Calculated properties

compound, symmetry, system, method, remark, result
non-crystalline InGaZnO4, -, "H atom (neighbours In at 1.80 Å (which has 5 O), In at 2.25 Å (5 O), In at 2.35 Å (5 O); nearest O at 2.28 and 2.45 Å) at an O vacancy with one H 3.4 Å away (charge -1; as H on metal; the missing O was bonded to 3 In and 1 Ga; the metals nearest to the vacant site are Ga at 1.5 Å, Zn at 1.9 Å, Ga at 2.2 Å, Zn at 3.2 Å and Ga at 3.3 Å)", LAK on r2SCAN geometries, "such values missed their lab check, which had only other elements; a learned potential made the glass; metals trap two of the electrons, and in HSE06 such forms are almost never as stable as charge +1", quadrupole coupling C_Q of ²H 0.043 MHz; field-gradient asymmetry η 0.13
Ta(110) bearing 3.3 terrace Cl per nm², -, "etch step *TaCl2 + *Cl → TaCl3(g) (the Ta is an adatom, and takes Cl from the terrace), A = 1.23 nm² per surface cell", RPBE//r2SCAN+rVV10, not checked against measurements, reaction energy (to the adsorbed product in its lowest form found) 0.41 eV
hexagonal lanthanum(III) oxide, "P-3m1, #164", "Sr incorporated on the La sublattice adjacent to Al incorporated on the La sublattice, defect charge 0, electron spin 1/2, point symmetry ~C1", HSE06, "a lower, rearranged state exists", net spin on all the Al atoms 0.00 electrons; net spin on all the La atoms -0.01 electrons; net spin on all the O atoms 1.01 electrons; net spin on all the Sr atoms 0.00 electrons
otherwise hydrogen-covered silicon (110) face, -, "band of the bend of H bonded to two Si (one mode per cell) at the reacting site after the step SiH3* → SiH* + H2(g) (at two bonded surface atoms (Ge-SiH3 and Ge-H)), A_cell = 1.3 nm²", rev-vdW-DF2, not checked against measurements; the product may have lower forms, "infrared intensity (per cell, field normal to the surface) 1.9 km/mol"